formula & symmetry & case & functional & remark & result & measured \\
\hline
CaS$_2$ & P$\bar{3}$m1, No. 164 & - & OFR2 & doubtful: it includes the strain energy of another functional's geometry & relative energy vs. the Pna21 polymorph 703.1 meV/atom & - \\
NaLi2AcSb2 & P-3m1 & - & PET-OMat-S (machine-learned potential) & - & elastic stiffness c44 30.41 GPa; VRH Poisson's ratio 0.187; polycrystalline longitudinal sound velocity 3.725 km s⁻¹; polycrystalline transverse sound velocity 2.311 km s⁻¹; Debye temperature from elastic constants 255.8 K & - \\
Sc$_2$SbSe & R$\bar{3}$m, No. 166 & ε$_{biax}$ = -3.6% in the (11$\bar{2}$0) plane & r²SCAN-L & - & density of states within about 0.2 eV of the Fermi energy 0.497 states/eV per atom; mean magnitude of the group velocity on the Fermi surface 4.759 10⁵ m/s & - \\
Ta2PtSiGe & I4/m & - & HSEsol & - & calculated electronic band gap 0.00 eV & - \\
Nb3Cr2 & P4/mmm & on the lattice of W3Cr2 & WC & - & density of states within about 0.2 eV of the Fermi energy 0.842 states/eV per atom & - \\
Mg2YTaO6 & R3 & - & MACE-MPA-0 (machine-learned potential) & - & enthalpy of formation -3.15 eV per atom & - \\
PbCdTeSe & P4/mmm & - & PET-OMat-S (machine-learned potential) & - & bulk modulus 42 GPa & - \\
TeSO$_4$ & C2/c, No. 15 & pressurized to 2 GPa & HSE06+D3 & - & calculated electronic band gap 3.85 eV & - \\
wurtzite CdTe & - & - & Stillinger-Weber (force field) & - & G$_H$ 19.94 GPa; Young's modulus (Voigt–Reuss–Hill average) 51.76 GPa; elastic stiffness c11 70.58 GPa; elastic stiffness c12 30.35 GPa; elastic stiffness c13 26.96 GPa; elastic stiffness c33 73.96 GPa & CdTe (F-43m): shear modulus = 14.2 GPa, Young's modulus = 37.3 GPa \\
Pb$_2$Sn$_2$SSe$_3$ & P4mm, No. 99 & - & r2SCAN & - & volume per atom 28.0 Å3/atom & - \\
Ti$_2$CuAl$_2$ & R3m, No. 160 & ε = +2% along [0001], all other strain components zero & r2SCAN & - & calculated electronic band gap 0.00 eV & - \\
Bi$_3$S$_4$ & R$\bar{3}$m, No. 166 & ε$_{biax}$ = +0.8% in the (0001) plane & rVV10 & - & volume per atom 27.3 Å3/atom & - \\
CsAgO & I4/mmm & - & AM05 & - & calculated minimum direct band gap 1.435 eV & - \\
IrCo$_6$Ag$_5$ & Cmmm, No. 65 & - & r²SCAN+rVV10 & doubtful: it includes the strain energy of another functional's geometry & enthalpy of formation 0.38 eV per atom & - \\
AgCN & R3m & +1% biaxial strain in the (11-20) plane, other dimensions held & LDA & doubtful: it relaxed to a cell whose proportions differ from the given one's by over 8% & electron effective mass m* 0.51 m₀ & - \\
AlB$_2$NSb$_2$ & P3m1, No. 156 & - & HSE06 & - & calculated electronic band gap 0.00 eV & - \\